Simulation summary

GaPdNa₈ in P4/nmm, #129 | r2SCAN meta-GGA | Ep,mid/Ep,max of the three principal plasma energies 1 | fraction of incident solar radiation absorbed by a flat surface 12 % | T_vis (daylight, 10 nm thick film) 71 % | −ε1/ε2 at 633 nm 4.18 | reflectance at 633 nm 87 % | absolute reflectance anisotropy between polarizations at 633 nm 6 points
BeZr₂BC₂ in R3̄m, #166 | r2SCAN meta-GGA | density ρ 5.75 g/cm³ | cohesion energy 6.88 eV/atom | D(EF) 0.195 per eV per atom